Mo2Ga2C in P63/mmc, Ir substituting for Mo, 1 in 16
functional: HISS
density of states within about 0.4 eV of the Fermi level: 0.290 states/eV per atom